With the study of a defect in DD-RSH-CAM (with r²SCAN+rVV10's lattice and size correction), we obtain for interstitial H in SbO(PO4) (P4/n) a DD-RSH-CAM formation energy of H_i⁺ at the VBM referenced to H2 gas of -3.96 eV.

With the study of a defect in DD-RSH-CAM (with r²SCAN+rVV10's lattice and size correction), we obtain for H in an interstitial position (H(i)) in monoclinic Cd2RuCl6 (C2/m, monoclinic) a DD-RSH-CAM formation energy of H_i⁺ at the VBM referenced to H2 gas of 0.44 eV.

With the study of a defect in DD-RSH-CAM (with r²SCAN+rVV10's lattice and size correction), we obtain for H in an interstitial position (H(i)) in triclinic SbSeS5 (P1, triclinic) a DD-RSH-CAM formation energy of H_i⁺ at the VBM referenced to H2 gas of -0.13 eV.

Calculations on H in an interstitial position (H(i)) in monoclinic Li3Cd2SbO6 (C2/m, monoclinic) with the study of a defect in DD-RSH-CAM (with r²SCAN's lattice and size correction) yield a DD-RSH-CAM formation energy of H_i⁺ at the VBM referenced to H2 gas of -2.88 eV.

With the study of a defect in DD-RSH-CAM (with r²SCAN's lattice and size correction), we obtain for H in an interstitial position (H(i)) in triclinic ordered In0.5Ga1.5O3 (P-1, triclinic) a DD-RSH-CAM formation energy of H_i⁺ at the VBM referenced to H2 gas of -3.53 eV.

With the study of a defect in DD-RSH-CAM (with r²SCAN+rVV10's lattice and size correction), we obtain for interstitial H in Sn3O4F4 (P21/c) a DD-RSH-CAM formation energy of H_i⁺ at the VBM referenced to H2 gas of -4.82 eV.